Simulation summary

* ferroelectric orthorhombic HfO2, complex formed by an interstitial hydrogen atom and a substitutional nitrogen impurity at the oxygen site, net charge -1, electron spin 1/2, host O site with 3 bonds to Hf averaging 2.10 Å, symmetry close to C1: hybrid DFT (HSE06) (remark: this charge is never the stable one; the electron may be partly the host's own) total spin population on the H atoms 0.01 electrons, total spin population on the Hf atoms 0.64 electrons, total spin population on the N atoms 0.00 electrons, total spin population on the O atoms 0.35 electrons